Simulation summary

## 3C-SiC (space group F-43m)
r²SCAN results
length of lattice vector a: 4.364 Å
mass density: 3.205 g/cm³
average nearest-neighbour interatomic distance: 1.889 Å
d_min (non-H atoms only): 1.889 Å
experiment: a = 4.36 Å (β, cubic, 300 K), density 3.21 g/cm³ (β (3C), 293 K)

## ordered SnS0.5Se1.5 (space group #11), freestanding sheet, number of layers: 2
r2SCAN+D3(BJ) results
energy of cleavage: 0.31 J m-2